Crystal, Space group, Case, Functional, Remark, Result
"wz-ZnO with Y and compensating vacancies on 12.5% and 6.25% of the cation lattice sites, respectively", -, "zero stress, single Zn39Y6O48 SQS, homogeneous polarization switching via the nonpolar h-BN-like phase", r²SCAN, not checked against measurements; includes an atom's hop to another site, ferroelectric switching barrier 122.9 meV per formula unit; E_reversed − E_initial (dopants fixed in place) 29.7 meV per formula unit
interstitially incorporated Ag in amorphous Al2O3, -, "charge state +2, E_F at midgap, averaged over the lowest-energy site of each cell", HSE06 on r2SCAN geometries, not checked against measurements; a learned potential made the glass; the glass settled further in some cells, incorporation energy relative to an isolated Ag atom 1.06 eV
amorphous In-Ga-Zn oxide (In:Ga:Zn = 3:1:1), -, "O atom (bonded to 3 In and 1 Zn; 3.44 Å from the defect) at an O vacancy (charge +2; the missing O was bonded to 3 In and 1 Zn; nearest metals In at 2.5 Å, In at 2.6 Å, Zn at 2.7 Å, In at 2.9 Å and In at 3.4 Å)", HSE06 on r2SCAN geometries, such values missed their lab check; a learned potential made the glass, nuclear quadrupole coupling constant C_Q of ¹⁷O 2.12 MHz
the reaction Hf(cyclo[CCHCHCHCH])Cp(NH)* → HfCp(NH)* + cyclo[CCHCHCHCH]* on Hf/N-terminated HfN(100), -, -, RPBE//rev-vdW-DF2, -, activation barrier relative to the adsorbed reactant 0.95 eV
a-HfO2 with 6.7 surface OH sites per nm², -, "band of the Hf-O stretch of OH bonded to two Hf (mixed with the Hf-Cl stretch of Cl bonded to Hf; the lower in wavenumber of 2 such; one mode per cell) at the reacting site after the step O-HfCl3* + H2O → O-HfCl2(OH)* + HCl (earlier: HfCl4 binds at O-H and loses Cl as HCl), 1.2 nm² per periodic cell", r2SCAN+rVV10, "not checked against measurements; one small patch, and a learned potential made the glass; the product may have lower forms; less sure, as it couples to atoms that were held", per-cell infrared absorption intensity for light polarized normal to the surface 12 km/mol
otherwise unpassivated Si(001)-(2×1), -, "reaction SiH2Cl* → SiH2* + Cl* (decomposition of an adsorbed fragment; the group's Cl moves to a surface Si atom that is three or more bonds from its site, and its Si atom bonds to a surface Si atom that is two bonds from its site) at the two atoms of one dimer (Ge-SiH2Cl and Ge-Cl), in-plane supercell area 2.36 nm²", rev-vdW-DF2//r2SCAN+rVV10, "r2SCAN+rVV10 missed its lab check on barriers; a state with two lone dangling bonds may have a lower, spin-polarized form; the reference surface relaxed to a lower form", activation energy 0.46 eV; activation energy for the back reaction 0.79 eV
amorphous Ga-Zn oxide (Ga:Zn = 1:1), -, "O atom (bonded to 1 Ga and 2 Zn; 3.96 Å from the defect) at an O vacancy holding one H (charge +1; as H on metal; the missing O was bonded to 3 Ga; nearest metals Ga at 1.9 Å, Ga at 2.4 Å, Ga at 2.8 Å, Zn at 2.9 Å and Zn at 3.4 Å)", LAK on r2SCAN geometries, such values missed their lab check; a learned potential made the glass, nuclear quadrupole coupling constant C_Q of ¹⁷O 4.69 MHz
the gas-phase ligand exchange MoO2Cl2 + BBr3 → MoO2BrCl + BBr2Cl, -, -, transition-state theory with Eckart tunneling on CCSD(T)//ωB97X-D3(BJ), "not checked against measurements; its basis overbinds saddles with such heavy atoms, so the barrier is probably too low", log10(k_∞/cm³ molecule⁻¹ s⁻¹) at 100 °C -19.1; log10(k_∞/cm³ molecule⁻¹ s⁻¹) at 200 °C -18.3; log10(k_∞/cm³ molecule⁻¹ s⁻¹) at 300 °C -17.8; log10(k_∞/cm³ molecule⁻¹ s⁻¹) at 400 °C -17.4
amorphous oxide of Ga and Zn in the atomic ratio 2:1, -, "Zn atom (bonded to 5 O; to 4 O without the defect; 2.53 Å from the defect) at interstitial H (charge -1; as a hydroxyl; nearest metals Ga at 2.5 Å, Zn at 2.5 Å, Zn at 2.5 Å, Ga at 3.0 Å and Ga at 3.0 Å)", r²SCAN, such values missed their lab check; a learned potential made the glass; metals trap two of the electrons; includes a lasting rearrangement of the glass, ⁶⁷Zn quadrupole coupling C_Q (eQV_zz/h) 15.1 MHz; η_Q 0.87
amorphous In-Ga-Zn oxide (In:Ga:Zn = 2:1:3), -, "O atom (bonded to 1 In and 3 Zn at 1.92 to 2.20 Å), defect-free, quenched sample 4", LAK on r2SCAN geometries, such values missed their lab check; a learned potential made the glass, nuclear quadrupole coupling constant C_Q of ¹⁷O 1.78 MHz
ordered inverse spinel Zn2SnO4, P4_122, N in an interstitial position, r²SCAN, the spin is unsure; a lower state may be missing, "number of unpaired electrons (q = +3) 0.0; number of unpaired electrons (q = +2) 1; number of unpaired electrons (q = +1) 2; number of unpaired electrons (q = 0) 1; number of unpaired electrons (q = -1) 0.0; N site-projected magnetic moment inside the PAW augmentation sphere, defect charge +2 0.52 μB"
reaction Si2H6* → SiH3SiH2* + H* on Si-terminated CoSi2(111) precovered with 2.7 Me-amd per nm², -, "1.49 nm² cell, Me-amd: N,N'-dimethylacetamidinate", harmonic transition-state theory on r2SCAN+rVV10//rev-vdW-DF2, the same calculation in rev-vdW-DF2 missed its lab check on clean surfaces' barriers; the layer has a lower arrangement that the search missed, "base-10 logarithm of the forward reaction rate constant in s⁻¹ at 200 °C 4.5; base-10 logarithm of the forward reaction rate constant in s⁻¹ at 300 °C 5.7; base-10 logarithm of the forward reaction rate constant in s⁻¹ at 400 °C 6.6; common logarithm of the reaction probability per surface collision from the gas phase at 300 °C, layer blocking not included -5.6"
gas-phase dissociative ionization e⁻ + Pt(OH)(dmap) → Pt(OH) + dmap⁺ (rearranged) + 2 e⁻, -, dmap: 1-dimethylamino-2-propoxo, PBE0-D3(BJ)//ωB97X-D3(BJ), not checked against measurements, 0 K thermochemical threshold energy 8.41 eV
clean (10-10) surface of wurtzite ZnO, -, "surface O atom (bonded to 3 Zn, and to Ga of the adsorbate; 0.1 Å above the adsorbate-free surface's top heavy atom; one of 2 alike) beside the adsorbed product of the step GaMe3 → GaMe2* + Me*, adsorbed at a surface density of 0.75 × 10¹⁴ per cm²", HSE06 ΔSCF on r2SCAN+rVV10 geometries, "its lab check passed, but had no case like this; the product may have lower forms", "O 1s binding energy (referenced to the vacuum level of the adsorbate-free surface, calibrated to one measured line) 535.16 eV; O 1s relative binding energy (substrate line set to zero) -0.21 eV"
otherwise H-covered Si(001)-2×1, -, "band of the antisymmetric deformation of GeH3 bonded to Si (mixed with the antisymmetric deformation of GeH3 bonded to Ge; 2 modes per cell) at the reacting site after the step Ge2H6(g) → GeH3* + GeH3* (at the two atoms of one dimer (bare Si and bare Ge)), 2.4 nm² cell", GGA-PBEsol, the product may have lower forms, harmonic vibrational frequency (intensity-weighted average) 843 1/cm
the gas-phase insertion RhCl3 + GeH2 → Rh(GeH2Cl)Cl2, -, -, r2SCAN-D4//ωB97X-D3(BJ), the same calculation in ωB97M-V missed its lab check on activation energies; a ground state's spin is unsure, enthalpy of the singlet transition state for step 2 of 2 relative to the separated reactants at 298 K -318.0 kJ mol⁻¹
gaseous InMe(O2CH), -, name: (formato)(methyl)indium, binary-encounter-Bethe (BEB) theory on G0W0 levels//ωB97X-D3(BJ), this method missed its lab check, maximum total electron-impact ionization cross section 12.8 Å²
conversion of adsorbed CHCHCHCHCO and adsorbed oxygen into adsorbed CCHCHCHCO and adsorbed OH on Pt(111), -, -, harmonic transition-state theory on rev-vdW-DF2, this method missed its lab check on barriers, "base-10 logarithm of the per-site forward rate constant in s⁻¹ at 200 °C and unit coverages -1.3; base-10 logarithm of the per-site forward rate constant in s⁻¹ at 300 °C and unit coverages 1.3; base-10 logarithm of the per-site forward rate constant in s⁻¹ at 400 °C and unit coverages 3.1; log10 of the site-normalized backward rate constant in s⁻¹ at unit coverages, 300 °C 0.8"
a single Co adatom on Al(111) with Bi in a quarter of its top layer, -, -, transition-state theory on PBEsol, "not checked against measurements; the adatom is metastable, as it's lower once it enters or rearranges the surface; the adatom is partly embedded, or the surface buckles under it; the added element's arrangement is assumed; the prefactor is assumed, and may be tenfold off; only a scale, as the barrier is under 3 kT", adatom-surface atom exchange rate per path at 250 °C 5.5e+11 s⁻¹; adatom-surface atom exchange rate per path at 400 °C 1.4e+12 s⁻¹
clean surface of amorphous InGaZnO4, -, "etch step CHF3(g) → CHF2 (on 1 O) + F (on 1 Ga), with the surface's O-Ga parted (CHF3 breaking its C-F bond), 1.16 nm² slab cell", r2SCAN+rVV10, one patch of a glass that a learned potential made, "change in zero-point energy from the adsorbed state to the transition state -0.06 eV; zero-point contribution to the energy of the transition state above the separated reactants -0.05 eV; zero-point energy contribution to the adsorption energy prior to reaction 0.02 eV; zero-point contribution to the reaction energy, referenced to the separated reactants and taken to the product 0.01 eV"
"Ir(111)-(2×2)-O (θ = 1/4, fcc sites)", -, "surface O atom (bonded to Ir, and to S of the adsorbate; 0.9 Å above the adsorbate-free surface's top heavy atom) beside reacted SOCl2 (split into ClOS (on Ir and O) and Cl (on Ir)), adsorbed at a surface density of 0.98 × 10¹⁴ per cm²", PBEsol ΔSCF on r2SCAN+rVV10 geometries, other products may be lower, BE(O 1s) relative to the Fermi edge with single-line experimental calibration 530.96 eV
sinoite (Si2N2O), -, "N-O pair (N_{O}–O_{N}), charge +1, spin 1/2, about C1 symmetry, nucleus: N with 3 Si at 1.70 to 1.74 Å, 2.68 Å from the atom with the most spin", HSE, -, ¹⁴N isotropic hyperfine coupling constant 8.11 MHz; axial part b of the ¹⁴N hyperfine interaction (A∥ = a_iso + 2b) 3.11 MHz; ¹⁴N nuclear quadrupole coupling constant -2.08 MHz; quadrupolar asymmetry parameter η_Q 0.11; spin density integrated over the atom's Voronoi cell 0.053 electrons; N_s↑ − N_s↓ in the atom's PAW sphere 0.003 electrons
amorphous In-Zn oxide (In:Zn = 5:1), -, "O atom (bonded to 3 In and 1 Zn; 3.66 Å from the defect) at an O vacancy (charge +2; the missing O was bonded to 2 In and 2 Zn; nearest metals Zn at 2.3 Å, In at 2.4 Å, In at 2.4 Å, Zn at 2.7 Å and In at 3.8 Å)", LAK on r2SCAN geometries, such values missed their lab check; a learned potential made the glass, nuclear quadrupole coupling constant C_Q of ¹⁷O 1.36 MHz
BaF2(111), -, "ligand transfer F* + AlCl(CH3)2 → CH3* + AlFCl(CH3), which hands CH3 to a top Ba atom (originally bonded to 7 F), 1.48 nm² cell", HSE06-D3(BJ)//r2SCAN+rVV10, r2SCAN+rVV10 missed its lab check on barriers; a higher saddle may lie on the way; a lower path may exist, barrier height measured from the adsorbed state 2.86 eV; E_TS relative to the separated reactants 0.59 eV; reverse activation barrier relative to the adsorbed products 1.86 eV; largest cumulative energy rise from any state to a later one on the reaction and desorption pathway 3.42 eV
"In2O3:Re (Ia-3, [Re] = 9.5×10²⁰ cm⁻³, 3.12% of In sites)", -, "neutral dopants periodically arranged on sites of symmetry -3 with 6-fold oxygen coordination, undoped lattice constants from r2SCAN, SOC omitted", LAK on r2SCAN geometries, not checked against measurements, total magnetization per dopant atom 3.01 μB; magnetic moment of the rhenium atom 2.46 μB; spin moment on the atoms adjacent to Re 0.15 μB
SiH2Cl2* dissociation to SiHCl2* and H* on the Co/Si-terminated CoSi(100) surface at a preadsorbed Cl coverage of 8.5 nm⁻², -, slab cell with a surface area of 1.17 nm², optB88-vdW//rev-vdW-DF2, not checked against measurements; the surface itself rearranges; it may split as it lands, reaction energy with each species adsorbed separately 1.16 eV
AlN(10-10) passivated with one OH group on every outermost Al and one H atom on every outermost N, -, "band of the N-H stretch of weakly hydrogen-bonded NH bonded to three Al (2 modes per cell) at the reacting site before the step O-H* + MoO2Cl2 → O-MoO2Cl* + HCl, 0.9 nm² per periodic cell", GGA-PBEsol, not checked against measurements, per-cell infrared absorption intensity for light polarized normal to the surface 42 km/mol
ordered Hf0.5Zr0.5O2, Pc, "Al-W pair (Al_{Zr}–W_{Hf}), polar orthorhombic phase, Hf and Zr in alternate (001) planes, charge -2, spin 3/2, about C1 symmetry, nucleus: Zr with 7 O at 2.02 to 2.41 Å, 3.06 Å from the atom with the most spin", HSE, hardly checked against measurements for such a metal; the isotropic part is numerically unsure by about 3 MHz; the isotropic part lacks core polarization, isotropic hyperfine parameter a for zirconium-91 4.95 MHz
the reaction MoI4* → MoI3* + I* on Si-terminated tetragonal MoSi2(112) precovered with 4.0 N(CH3)2 per nm², -, 1.24 nm² cell, harmonic transition-state theory on rev-vdW-DF2, "this method missed its lab check on clean surfaces' barriers; the saddle has no imaginary mode on a rigid slab; the layer rearranges into a higher form than its reference, and a lower one may exist; may be too fast, as any rise to the separated fragments isn't counted", "common logarithm of the reaction probability per surface collision from the gas phase at 300 °C, layer blocking not included -9.1"
amorphous oxide of Ga and Zn in the atomic ratio 5:1, -, "O atom (bonded to 3 Ga; 2.63 Å from the defect) at an O vacancy holding one H (charge +1; as H on metal; the missing O was bonded to 3 Ga; nearest metals Ga at 1.8 Å, Ga at 2.1 Å, Ga at 2.9 Å, Ga at 3.1 Å and Ga at 3.7 Å)", r²SCAN, such values missed their lab check; a learned potential made the glass; includes a lasting rearrangement of the glass, nuclear quadrupole coupling constant C_Q of ¹⁷O 5.65 MHz; η_Q 0.41
NbN, P-6m2, "Mn on Nb's site, rich limits set by the pure elements or spontaneous vacancies, ignoring other compounds", optB86b-vdW on r2SCAN geometries, not checked against measurements, "defect formation energy of dissolved Mn, Nb-rich chemical potentials, bulk Mn reference 2.35 eV; defect formation energy of dissolved Mn, N-rich chemical potentials, bulk Mn reference -0.32 eV"
Ge(110):H (1 H per top Ge), -, "etch step (*Ge)(*GeH)2Ge(OCH3) + HF(g) → (*Ge)(*GeH)GeF(OCH3) + *GeH2 (HF breaking the Ge-Ge chain bond), A_cell = 1.36 nm²", r2SCAN+rVV10, "its k-points omit Γ, so the gap may be too wide", theoretical initial thin-slab band gap including surface states 2.14 eV; theoretical thin-slab band gap including surface states at the transition state 1.70 eV; theoretical bandgap of the thin slab with surface states in the adsorbed-product configuration 2.05 eV